compound; space group; case; functional; remark; result
Si4GeC3; P-43m, No. 215; -; vdW-DF2; doubtful; electronic density of states near the Fermi level (within about 0.4 eV) 0.078 states/eV per atom
TiIrSi2; Pmc21; -; DFT-r2SCAN; -; electronic density of states near the Fermi level (within about 0.2 eV) 0.559 states/eV per atom
CsRbAu2Se2; Amm2, No. 38; -; HSE06@PBE; -; theoretical energy band gap 2.53 eV
2H-vanadium ditelluride; P6_3/mmc, No. 194; two-dimensional crystal, 1 layer; PET-OMat-S (machine-learned potential); doubtful: it includes the strain energy of another functional's geometry; ΔHf -0.31 eV per atom